Simulation summary

formula  symmetry  theory  lattice parameter along the a axis [Å]  c [Å]  calculated density [g/cm^3]  average nearest-neighbor distance ⟨dNN⟩ [Å]  smallest interatomic separation [Å]
Co3PdNi2  P4/mmm  r²SCAN  2.512  10.94  9.630  2.496  2.492